Computed values

Formula  Theory  Remark  Bond cleavage energy at 0 K [eV]
gas-phase bond fission of TiHF₂ yielding TiF₂ + H  ωB97M-V//ωB97X-D3(BJ)  not checked against measurements  2.79
the gas-phase dissociation SbH2Cl → SbH2 + Cl  r2SCAN-D4//ωB97X-D3(BJ)  not checked against measurements  3.20
gas-phase dissociation MoMe(CO)2 → Mo(CO)2 + CH3  r2SCAN-D4//ωB97X-D3(BJ)  not checked against measurements; a ground state's spin is unsure  2.47
the gas-phase dissociation ZnI → Zn + I  B2GP-PLYP-D3(BJ)//ωB97X-D3(BJ)  not checked against measurements  1.08
gas-phase dissociation AsH2(OEt) → AsH2 + OEt  PBE0-D3(BJ)//ωB97X-D3(BJ)  not checked against measurements; a structure keeps a stray imaginary mode  2.65
the gas-phase dissociation Se(SiMe3)F → Se(SiMe3) + F  ωB97M-V//ωB97X-D3(BJ)  not checked against measurements  3.32
the gas-phase dissociation PdCl2(PMe3) → PdCl2 + PMe3  B2GP-PLYP-D3(BJ)//ωB97X-D3(BJ)  not checked against measurements  3.51
gas-phase bond fission of TaH₅ yielding TaH₄ + H  r2SCAN-D4//ωB97X-D3(BJ)  not checked against measurements  2.70
gas-phase bond fission of CrI₃ yielding CrI₂ + I  CCSD(T)//ωB97X-D3(BJ)  not checked against measurements; some of this molecule's thresholds have a large triples correction; includes a large, rough spin-orbit shift  1.56
gas-phase atomization of CoO to Co + O  PBE0-D3(BJ)//ωB97X-D3(BJ)  not checked against measurements  3.90
the gas-phase dissociation SnH(OH)3 → SnH(OH)2 + OH  PBE0-D3(BJ)//ωB97X-D3(BJ)  not checked against measurements  3.75
gas-phase dissociation AsH2(OEt) → AsH(OEt) + H  ωB97M-V//ωB97X-D3(BJ)  not checked against measurements  2.96
symmetric cleavage of the isolated [GaBr₃]2 dimer into two neutral GaBr₃ units  PBE0-D3(BJ)//ωB97X-D3(BJ)  not checked against measurements  0.96
gas-phase bond fission of SiFI₂ yielding SiFI + I  r2SCAN-D4//ωB97X-D3(BJ)  not checked against measurements  1.71
the gas-phase dissociation GaMe(SiMe3) → GaMe + SiMe3  B2GP-PLYP-D3(BJ)//ωB97X-D3(BJ)  not checked against measurements  1.27
gas-phase dissociation Si(OMe)3(OPh) → Si(OMe)2(OPh) + OCH3  r2SCAN-D4//ωB97X-D3(BJ)  not checked against measurements  4.97